Calculated properties

| crystal | system | functional | remark | minimum Al–Al bond length [angstrom] | longest Al-Al bond distance [angstrom] | r(Al_surf–F_ads) [angstrom] |
|---|---|---|---|---|---|---|
| bare Al(111) surface | surface Al atom (bonded to 9 Al, and to F of the adsorbate; 0.2 Å above the adsorbate-free surface's top heavy atom) beside intact adsorbed WF6, adsorbed at an areal density of 0.91/nm² | r²SCAN+rVV10 | partly dissociated, with a bond stretched by over 18%; at best metastable, as a reacted form is lower | 2.77 | 2.93 | 1.80 |